{"formula": "Ba2Pt6SnGe", "sg": "No. 12", "case": "neutral hydrogen in an interstitial position (H_i), pure-element reservoirs, 30-atom supercell", "xc": "AM05", "remark": "doubtful: it includes the strain energy of another functional's geometry", "defect formation energy [eV]": -0.02}
{"formula": "Pd2CuAs", "sg": "No. 225", "case": "neutral copper antisite on the arsenic site (Cu_As), pure-element reservoirs, 32-atom supercell", "xc": "r²SCAN", "remark": "doubtful", "defect formation energy [eV]": 0.06}
{"formula": "Ti2Al2Hf2C5", "sg": "R-3m", "case": "neutral Ti vacancy, 33-atom cell, from the pure elements", "xc": "PBEsol", "defect formation energy [eV]": 5.36}
{"formula": "In3Ga4P3As4", "sg": "No. 160", "case": "neutral indium antisite on the gallium site (In_Ga) (site 4 of 4), pure-element reservoirs, 42-atom supercell", "xc": "vdW-DF3-opt1", "remark": "doubtful: it includes the strain energy of another functional's geometry", "defect formation energy [eV]": 0.31}
{"formula": "PtSeTe", "sg": "No. 156", "case": "neutral platinum antisite on the selenium site (Pt_Se), pure-element reservoirs, 27-atom supercell", "xc": "PET-MAD-S 1.6 (machine-learned potential)", "remark": "doubtful: it includes the strain energy of another functional's geometry", "defect formation energy [eV]": 0.55}
{"formula": "SrBi2O6", "sg": "No. 193", "case": "neutral oxygen vacancy (V_O), pure-element reservoirs, 36-atom supercell", "xc": "MS0", "remark": "doubtful: it includes the strain energy of another functional's geometry", "defect formation energy [eV]": 1.73}
{"formula": "Sc6Sn2Ge", "sg": "No. 157", "case": "neutral scandium vacancy (V_Sc) (11-fold site), pure-element reservoirs, 27-atom supercell", "xc": "HSE06", "remark": "doubtful: it includes the strain energy of another functional's geometry", "defect formation energy [eV]": 2.34}
{"formula": "Sc3AsS2", "sg": "No. 71", "case": "neutral native arsenic interstitial (As_i), pure-element reservoirs, 30-atom supercell", "xc": "PET-OMat-S (machine-learned potential)", "defect formation energy [eV]": 3.73}
{"formula": "HfZr2Ni4Bi4", "sg": "No. 42", "case": "neutral nickel vacancy (V_Ni), pure-element reservoirs, 33-atom supercell", "xc": "PET-OMat-S+D3(BJ) (machine-learned potential)", "defect formation energy [eV]": 1.15}
{"formula": "InGa2Al3P6", "sg": "P-4m2", "case": "neutral P-on-Al antisite (site 2 of 2), 24-atom cell, from the pure elements", "xc": "r²SCAN", "defect formation energy [eV]": 3.47}
{"formula": "Ti2Pd2InSb", "sg": "No. 43", "case": "neutral native palladium interstitial (Pd_i), pure-element reservoirs, 24-atom supercell", "xc": "r²SCAN", "defect formation energy [eV]": 0.04}
{"formula": "TaWCr2", "sg": "No. 123", "case": "neutral nitrogen in an interstitial position (N_i), pure-element reservoirs, 32-atom supercell", "xc": "SevenNet-l3i5 (machine-learned potential)", "defect formation energy [eV]": -1.64}